DFT results

Within PET-MAD-S 1.6 (machine-learned potential), arsenopyrite-type RhSb2 (+1.2% uniaxial strain along [100]) is found to have a strain energy Es of 1.487 meV per atom and a stress along the uniaxial loading direction (positive for tension) of 1.786 GPa.
Within r2SCAN+D3(BJ), N (P63/mmc, No. 194) (+2% biaxial strain in the (0001) plane) is found to have a strain energy Es of -0.953 meV per atom and a mean in-plane stress σ∥ (positive = tensile) of 0.139 GPa.
Cr3 V5 (P4/mmm, No. 123) (-1% uniaxial strain along [110]) was studied in PET-OMat-S (machine-learned potential), where its strain energy Es equals 0.149 meV per atom and its stress along the uniaxial loading direction (positive for tension) equals -0.411 GPa.
In2Ga4Te5Se (Cm) (+3% biaxial strain in the (010) plane) was studied in rev-vdW-DF2, where its strain energy Es equals 7.135 meV per atom and its mean in-plane stress σ∥ (positive = tensile) equals 1.198 GPa.
Within PET-MAD-S 1.6 (machine-learned potential), Y6Ru4ZnCd (P4/mmm) (-0.75% uniaxial strain along [001]) is found to have a strain energy Es of 0.292 meV per atom and a stress along the uniaxial loading direction (positive for tension) of -0.622 GPa.
Ba1 Se3 Ti1 (P63/mmc, No. 194) (+2% uniaxial strain along [0001], other dimensions held) was studied in rMS-RPBEl, where its strain energy Es equals 2.296 meV per atom and its stress along the uniaxial loading direction (positive for tension) equals 1.556 GPa.
Ba1 Ge7 P12 (R-3, No. 148) (+2% biaxial strain in the (0001) plane, other dimensions held) was studied in r2SCAN, where its strain energy Es equals 6.914 meV per atom and its mean in-plane stress σ∥ (positive = tensile) equals 2.546 GPa.
Co3AgCu4 (Cm) (+1.12% shear strain between [100] and [010]) was studied in PET-OMat-S (machine-learned potential), where its strain energy Es equals 0.196 meV per atom and its τ_shear equals 0.437 GPa.
Within PET-MAD-S 1.6 (machine-learned potential), Mo3 W4 (R-3m, No. 166) (+2.4% biaxial strain in the (0001) plane) is found to have a strain energy Es of 21.41 meV per atom and a mean in-plane stress σ∥ (positive = tensile) of 8.961 GPa.
Al1 Hf2 Nb1 O8 (I-4m2, No. 119) (-1.6% biaxial strain in the (001) plane) was studied in SevenNet-l3i5 (machine-learned potential), where its strain energy Es equals 6.911 meV per atom and its mean in-plane stress σ∥ (positive = tensile) equals -5.701 GPa.
Ga1 In5 P4 Sb2 (Pmm2, No. 25) (+0.8% biaxial strain in the (010) plane) was studied in MACE-MPA-0 (machine-learned potential), where its strain energy Es equals 1.088 meV per atom and its mean in-plane stress σ∥ (positive = tensile) equals 0.763 GPa.
Al3 Cu2 (P-3m1, No. 164) (+0.8% uniaxial strain along [1-100]) was studied in PET-OMAD-S (machine-learned potential), where its strain energy Es equals 0.276 meV per atom and its stress along the uniaxial loading direction (positive for tension) equals 0.756 GPa.
Within SevenNet-l3i5 (machine-learned potential), rock-salt NaF (-0.8% biaxial strain in the (001) plane) is found to have a strain energy Es of 0.515 meV per atom and a mean in-plane stress σ∥ (positive = tensile) of -0.810 GPa.
Within MACE-MPA-0 (machine-learned potential), A15 Nb3Au (+3% biaxial strain in the (111) plane, other dimensions held) is found to have a strain energy Es of 31.08 meV per atom and a mean in-plane stress σ∥ (positive = tensile) of 8.657 GPa.
Ruddlesden–Popper K2SrTa2O7 (-1% uniaxial strain along [110]) was studied in PET-MAD-S 1.6 (machine-learned potential), where its strain energy Es equals 0.905 meV per atom and its stress along the uniaxial loading direction (positive for tension) equals -2.015 GPa.
Mg4 O5 Sr1 (C2/m, No. 12) (+4.5% biaxial strain in the (001) plane) was studied in PET-OMat-S (machine-learned potential), where its strain energy Es equals 24.89 meV per atom and its mean in-plane stress σ∥ (positive = tensile) equals 7.096 GPa.
Within MACE-MPA-0 (machine-learned potential), Ti2Zr2O (P4/mmm) (+0.8% biaxial strain in the (110) plane) is found to have a strain energy Es of 1.521 meV per atom and a mean in-plane stress σ∥ (positive = tensile) of 1.801 GPa.
In2 S4 Sc1 (Imma, No. 74) (+4.5% shear strain between [100] and [001]) was studied in MACE-MPA-0 (machine-learned potential), where its strain energy Es equals 2.801 meV per atom and its τ_shear equals 0.843 GPa.
Within LDA, hexagonal Ge2Bi2Te5 (-2.4% biaxial strain in the (0001) plane) is found to have a strain energy Es of 9.400 meV per atom and a mean in-plane stress σ∥ (positive = tensile) of -2.183 GPa.
stannite Cu2HgSiTe4 (-2% uniaxial strain along [100]) was studied in r2SCAN, where its strain energy Es equals 1.494 meV per atom and its stress along the uniaxial loading direction (positive for tension) equals -0.819 GPa.
B1 MgTe (+1% uniaxial strain along [001], other dimensions held) was studied in CHGNet 0.3.0 (machine-learned potential), where its strain energy Es equals 0.444 meV per atom and its stress along the uniaxial loading direction (positive for tension) equals 0.491 GPa.
Within r2SCAN, Na4UO5 (I4/m) (+0.75% uniaxial strain along [001]) is found to have a strain energy Es of 0.339 meV per atom and a stress along the uniaxial loading direction (positive for tension) of 1.104 GPa.
Cr1 Fe4 Rh1 (F-43m, No. 216) (+0.75% biaxial strain in the (001) plane) was studied in PBEsol (remark: doubtful), where its strain energy Es equals 1.404 meV per atom and its mean in-plane stress σ∥ (positive = tensile) equals 2.637 GPa.
Within SevenNet-0 (machine-learned potential), Ag4 Ba2 P1 Sn3 (P-4m2, No. 115) (+4.5% shear strain between [110] and [001]) is found to have a strain energy Es of -0.403 meV per atom and a τ_shear of 0.128 GPa.
Ba3 Sn5 (Cmcm, No. 63) (+3% biaxial strain in the (001) plane) was studied in r2SCAN, where its strain energy Es equals 11.44 meV per atom and its mean in-plane stress σ∥ (positive = tensile) equals 1.720 GPa.
Within rigid-ion Morse (force field), Ba1 Co1 O2 (Cmme, No. 67) (+1.5% biaxial strain in the (010) plane, other dimensions held) is found to have a strain energy Es of 4.453 meV per atom and a mean in-plane stress σ∥ (positive = tensile) of 3.015 GPa.
Within HSE06, SrPd2AsP3 (Imm2) (-0.8% biaxial strain in the (010) plane) is found to have a strain energy Es of 1.693 meV per atom and a mean in-plane stress σ∥ (positive = tensile) of -1.699 GPa.
Cu2 Sn2 Y1 (P4/nmm, No. 129) (+2% biaxial strain in the (001) plane, other dimensions held) was studied in r2SCAN, where its strain energy Es equals 9.425 meV per atom and its mean in-plane stress σ∥ (positive = tensile) equals 3.538 GPa.
Within PET-OMat-S (machine-learned potential), Cd5 S2 Se3 (I4/mmm, No. 139) (-1.2% uniaxial strain along [001]) is found to have a strain energy Es of 0.974 meV per atom and a stress along the uniaxial loading direction (positive for tension) of -1.142 GPa.
Within HSE06, Ni3In (P63/mmc) (-1.6% uniaxial strain along [0001]) (remark: doubtful) is found to have a strain energy Es of 1.600 meV per atom and a stress along the uniaxial loading direction (positive for tension) of -2.935 GPa.
B4P3As (P3m1) (+2.4% shear strain between [11-20] and [1-100]) was studied in GFN1-xTB (tight binding), where its strain energy Es equals 3.131 meV per atom and its τ_shear equals 3.410 GPa.
Al1 Ti1 Zn1 (P63/mmc, No. 194) (-1% uniaxial strain along [1-100]) was studied in MACE-MPA-0 (machine-learned potential), where its strain energy Es equals 1.117 meV per atom and its stress along the uniaxial loading direction (positive for tension) equals -2.381 GPa.